Calculated properties

According to r²SCAN, Hf1 N5 Sc4 (space group Immm) has a principal component of the electric field gradient at the hafnium site of 4.23 ×10²¹ V/m², a η of the EFG at Hf of 0.18, an absolute value of eQV_zz/h at the hafnium nucleus of 345 MHz and a highest Hf NQR frequency of 73.6 MHz. According to r2SCAN shifted to the HSE06 gap, NaInP2O7 (space group P21/c) has a refractive index at 589 nm for light polarized at 11° to a of 1.60, a n_b(589 nm) of 1.62 and a refractive index at 589 nm at 11° to the c axis of 1.62.